DFT results

a-SiO2 with 4.1 surface OH sites per nm², etch step (*O)2SiF2 + H2O(g) + H2O(g) → (*O)SiF2(OH) + *OH + H2O(g) (H2O breaking the Si-O back bond, with a second H2O as the proton's relay; once the site has reacted with 1 HF), at the Si that starts bonded to F at 1.57, F at 1.58, O at 1.60 and O at 1.61 Å, whose 1.61 Å bond breaks, 1.45 nm² cell | HSE06-D3(BJ)//r2SCAN+rVV10 with a ωB97M-V cluster correction (remark: r2SCAN+rVV10 missed its lab check on barriers; one patch of a glass that a learned potential made; one site of one small amorphous model; the surface is metastable, as it has a lower form) | energy barrier from the adsorbed reactants to the transition state: 1.03 eV | transition-state energy relative to the separated reactants: -0.34 eV | ΔE_overall (maximum of later-state minus earlier-state energy, incl. desorption): 1.03 eV
Si(110) surface with each topmost Si atom bonded to one H atom, etch step (*Si)(*SiH)2Si(OH) + H2O(g) + H2O(g) → (*SiH)2Si(OH)2 + *SiH + H2O(g) (H2O breaking the Si-Si back bond, with a second H2O as the proton's relay), 1.25 nm² cell | rev-vdW-DF2//r2SCAN+rVV10 (remark: r2SCAN+rVV10 missed its lab check on barriers; a higher saddle may lie on the way) | energy barrier from the adsorbed reactants to the transition state: 1.67 eV | transition-state energy relative to the separated reactants: 0.89 eV | reverse activation energy relative to the adsorbed products: 1.77 eV